First-principles data

TiCuAl2 [P4/mmm, No. 123] by EAM (force field) (remark: doubtful: it relaxed to a cell whose proportions differ from the given one's by over 8%) → elastic constant C44 47.17 GPa, Voigt-Reuss-Hill Poisson ratio ν_VRH 0.303, longitudinal sound velocity vl (polycrystalline) 5.382 km s⁻¹, speed of sound (shear waves, polycrystal) 2.862 km s⁻¹, ΘD (elastic) 379.4 K
ordered W1.5Mo1.5Al [R32, No. 155] by PET-OMAD-S (machine-learned potential) → elastic constant C44 149.7 GPa, Voigt-Reuss-Hill Poisson ratio ν_VRH 0.266, longitudinal sound velocity vl (polycrystalline) 5.784 km s⁻¹, speed of sound (shear waves, polycrystal) 3.265 km s⁻¹, ΘD (elastic) 438.1 K
ZrSe [P4/nmm, No. 129] by PET-OMAD-S (machine-learned potential) → elastic constant C44 33.75 GPa, Voigt-Reuss-Hill Poisson ratio ν_VRH 0.271, longitudinal sound velocity vl (polycrystalline) 4.303 km s⁻¹, speed of sound (shear waves, polycrystal) 2.410 km s⁻¹, ΘD (elastic) 295.7 K
Cs2AsBr5 [I4mm, No. 107] by PET-OMat-S (machine-learned potential) → elastic constant C44 4.55 GPa, Voigt-Reuss-Hill Poisson ratio ν_VRH 0.268, longitudinal sound velocity vl (polycrystalline) 1.903 km s⁻¹, speed of sound (shear waves, polycrystal) 1.071 km s⁻¹, ΘD (elastic) 101.2 K
HfWS2Te2 [P-6m2] by DFT (LDA) → elastic constant C44 12.97 GPa, Voigt-Reuss-Hill Poisson ratio ν_VRH 0.269
NaGeSb [P3m1, No. 156] by MACE-MPA-0 (machine-learned potential) → elastic constant C44 9.66 GPa, Voigt-Reuss-Hill Poisson ratio ν_VRH 0.326, longitudinal sound velocity vl (polycrystalline) 3.217 km s⁻¹, speed of sound (shear waves, polycrystal) 1.635 km s⁻¹, ΘD (elastic) 180.9 K
RbErTe2 [R-3m, No. 166] by MACE-MPA-0 (machine-learned potential) → elastic constant C44 15.04 GPa, Voigt-Reuss-Hill Poisson ratio ν_VRH 0.250, longitudinal sound velocity vl (polycrystalline) 2.893 km s⁻¹, speed of sound (shear waves, polycrystal) 1.671 km s⁻¹, ΘD (elastic) 165.0 K
Rh2PdZn3 [P4/mmm, No. 123] by MACE-MPA-0 (machine-learned potential) → elastic constant C44 89.22 GPa, Voigt-Reuss-Hill Poisson ratio ν_VRH 0.312, longitudinal sound velocity vl (polycrystalline) 4.830 km s⁻¹, speed of sound (shear waves, polycrystal) 2.523 km s⁻¹, ΘD (elastic) 348.5 K
LaCd2HgSi [I4mm, No. 107] by PET-OMat-S (machine-learned potential) → elastic constant C44 35.84 GPa, Voigt-Reuss-Hill Poisson ratio ν_VRH 0.284, longitudinal sound velocity vl (polycrystalline) 3.650 km s⁻¹, speed of sound (shear waves, polycrystal) 2.004 km s⁻¹, ΘD (elastic) 231.0 K
Mo2IrSi3 [P4/mmm, No. 123] by MACE-MPA-0 (machine-learned potential) → elastic constant C44 56.83 GPa, Voigt-Reuss-Hill Poisson ratio ν_VRH 0.419, longitudinal sound velocity vl (polycrystalline) 5.313 km s⁻¹, speed of sound (shear waves, polycrystal) 1.984 km s⁻¹, ΘD (elastic) 280.6 K
Be2HgZn3Te6 [P3m1, No. 156] by MACE-MPA-0 (machine-learned potential) → elastic constant C44 17.71 GPa, Voigt-Reuss-Hill Poisson ratio ν_VRH 0.315, longitudinal sound velocity vl (polycrystalline) 3.715 km s⁻¹, speed of sound (shear waves, polycrystal) 1.931 km s⁻¹, ΘD (elastic) 210.6 K
Ba2PtH4 [I4/mmm] by PET-OMat-S (machine-learned potential) → elastic constant C44 5.31 GPa, Voigt-Reuss-Hill Poisson ratio ν_VRH 0.355, longitudinal sound velocity vl (polycrystalline) 2.804 km s⁻¹, speed of sound (shear waves, polycrystal) 1.328 km s⁻¹, ΘD (elastic) 169.9 K
La2Ge2S [R-3m, No. 166] by PET-OMAD-S (machine-learned potential) → elastic constant C44 41.25 GPa, Voigt-Reuss-Hill Poisson ratio ν_VRH 0.397, longitudinal sound velocity vl (polycrystalline) 3.899 km s⁻¹, speed of sound (shear waves, polycrystal) 1.615 km s⁻¹, ΘD (elastic) 188.6 K
La4In2O [I4/mmm, No. 139] by SevenNet-0 (machine-learned potential) → elastic constant C44 3.31 GPa, Voigt-Reuss-Hill Poisson ratio ν_VRH 0.406, longitudinal sound velocity vl (polycrystalline) 3.261 km s⁻¹, speed of sound (shear waves, polycrystal) 1.296 km s⁻¹, ΘD (elastic) 140.1 K
SrMgZn4 [P6/mmm, No. 191] by PET-MAD-S 1.6 (machine-learned potential) → elastic constant C44 26.48 GPa, Voigt-Reuss-Hill Poisson ratio ν_VRH 0.224, longitudinal sound velocity vl (polycrystalline) 4.426 km s⁻¹, speed of sound (shear waves, polycrystal) 2.641 km s⁻¹, ΘD (elastic) 319.2 K
Ta2NbWS6 [R3] by PET-OMAD-S (machine-learned potential) → elastic constant C44 131.0 GPa, Voigt-Reuss-Hill Poisson ratio ν_VRH 0.268, longitudinal sound velocity vl (polycrystalline) 5.574 km s⁻¹, speed of sound (shear waves, polycrystal) 3.136 km s⁻¹, ΘD (elastic) 403.6 K
Zr4In3 [P6/mmm, No. 191] by MACE-MPA-0 (machine-learned potential) → elastic constant C44 47.11 GPa, Voigt-Reuss-Hill Poisson ratio ν_VRH 0.263, longitudinal sound velocity vl (polycrystalline) 4.565 km s⁻¹, speed of sound (shear waves, polycrystal) 2.590 km s⁻¹, ΘD (elastic) 304.5 K
ordered ZnS0.5Te0.5 [P3m1, No. 156] by PET-OMAD-S (machine-learned potential) → elastic constant C44 19.84 GPa, Voigt-Reuss-Hill Poisson ratio ν_VRH 0.306, longitudinal sound velocity vl (polycrystalline) 4.282 km s⁻¹, speed of sound (shear waves, polycrystal) 2.263 km s⁻¹, ΘD (elastic) 263.0 K
Y3Zn2Ga [P-3m1] by PET-OMat-S (machine-learned potential) → elastic constant C44 30.49 GPa, Voigt-Reuss-Hill Poisson ratio ν_VRH 0.253, longitudinal sound velocity vl (polycrystalline) 4.327 km s⁻¹, speed of sound (shear waves, polycrystal) 2.490 km s⁻¹, ΘD (elastic) 289.9 K
SnGeSiO6 [P312] by rigid-ion Morse (force field) → elastic constant C44 137.3 GPa, Voigt-Reuss-Hill Poisson ratio ν_VRH 0.268, longitudinal sound velocity vl (polycrystalline) 8.517 km s⁻¹, speed of sound (shear waves, polycrystal) 4.797 km s⁻¹, ΘD (elastic) 739.9 K
ZrCo2Sb2 [I4/mmm, No. 139] by MACE-MPA-0 (machine-learned potential) (remark: doubtful: it relaxed to a cell whose proportions differ from the given one's by over 8%) → elastic constant C44 35.70 GPa, Voigt-Reuss-Hill Poisson ratio ν_VRH 0.378, longitudinal sound velocity vl (polycrystalline) 4.635 km s⁻¹, speed of sound (shear waves, polycrystal) 2.052 km s⁻¹, ΘD (elastic) 264.6 K
SrCd2F6 [P-31m, No. 162] by SevenNet-0 (machine-learned potential) → elastic constant C44 28.97 GPa, highest Γ-point phonon frequency of the simulation cell 388.2 cm⁻¹, Voigt-Reuss-Hill Poisson ratio ν_VRH 0.355, longitudinal sound velocity vl (polycrystalline) 4.310 km s⁻¹, speed of sound (shear waves, polycrystal) 2.046 km s⁻¹, ΘD (elastic) 264.8 K
La2AgSi [Pmmm, No. 47] by MACE-MPA-0 (machine-learned potential) (remark: doubtful: it relaxed to a cell whose proportions differ from the given one's by over 8%) → elastic constant C44 19.53 GPa, Voigt-Reuss-Hill Poisson ratio ν_VRH 0.398, longitudinal sound velocity vl (polycrystalline) 3.211 km s⁻¹, speed of sound (shear waves, polycrystal) 1.321 km s⁻¹, ΘD (elastic) 148.5 K
CaMg3 [Fm-3m, No. 225] by DFT (PBEsol) → elastic constant C44 30.76 GPa, Voigt-Reuss-Hill Poisson ratio ν_VRH 0.269, longitudinal sound velocity vl (polycrystalline) 5.451 km s⁻¹, speed of sound (shear waves, polycrystal) 3.065 km s⁻¹, ΘD (elastic) 345.1 K
Ga2Al4P5As [P3m1, No. 156] by GFN1-xTB (tight binding) → elastic constant C44 31.30 GPa, Voigt-Reuss-Hill Poisson ratio ν_VRH 0.266, empirically estimated Vickers hardness 5.371 GPa, longitudinal sound velocity vl (polycrystalline) 6.073 km s⁻¹, speed of sound (shear waves, polycrystal) 3.427 km s⁻¹, ΘD (elastic) 406.3 K
TiNbC2 [P-6m2, No. 187] by MACE-MPA-0 (machine-learned potential) → elastic constant C44 130.2 GPa, Voigt-Reuss-Hill Poisson ratio ν_VRH 0.317, longitudinal sound velocity vl (polycrystalline) 8.050 km s⁻¹, speed of sound (shear waves, polycrystal) 4.163 km s⁻¹, ΘD (elastic) 592.8 K
Ca2IrCuC [P4/mmm, No. 123] by PET-OMat-S (machine-learned potential) → elastic constant C44 19.71 GPa, Voigt-Reuss-Hill Poisson ratio ν_VRH 0.278, longitudinal sound velocity vl (polycrystalline) 4.709 km s⁻¹, speed of sound (shear waves, polycrystal) 2.613 km s⁻¹, ΘD (elastic) 319.8 K
Mg2BeCdS4 [R3m, No. 160] by PET-OMat-S (machine-learned potential) → elastic constant C44 17.09 GPa, Voigt-Reuss-Hill Poisson ratio ν_VRH 0.348, longitudinal sound velocity vl (polycrystalline) 5.457 km s⁻¹, speed of sound (shear waves, polycrystal) 2.632 km s⁻¹, ΘD (elastic) 316.4 K
MgCu2Ga [Fm-3m, No. 225] by DFT (PBEsol) → elastic constant C44 71.80 GPa, Voigt-Reuss-Hill Poisson ratio ν_VRH 0.333, longitudinal sound velocity vl (polycrystalline) 4.816 km s⁻¹, speed of sound (shear waves, polycrystal) 2.411 km s⁻¹, ΘD (elastic) 336.9 K
Zr2NTe [P63/mmc] by PET-MAD-S 1.6 (machine-learned potential) → elastic constant C44 96.02 GPa, Voigt-Reuss-Hill Poisson ratio ν_VRH 0.238, longitudinal sound velocity vl (polycrystalline) 5.696 km s⁻¹, speed of sound (shear waves, polycrystal) 3.338 km s⁻¹, ΘD (elastic) 423.3 K
Ti2WAl3 [R-3m, No. 166] by SevenNet-l3i5 (machine-learned potential) → elastic constant C44 61.23 GPa, Voigt-Reuss-Hill Poisson ratio ν_VRH 0.272, longitudinal sound velocity vl (polycrystalline) 5.475 km s⁻¹, speed of sound (shear waves, polycrystal) 3.065 km s⁻¹, ΘD (elastic) 399.9 K
Hf3S5Te [R3] by PET-OMat-S+D3(BJ) (machine-learned potential) → elastic constant C44 12.32 GPa, highest Γ-point phonon frequency of the simulation cell 314.7 cm⁻¹, Voigt-Reuss-Hill Poisson ratio ν_VRH 0.200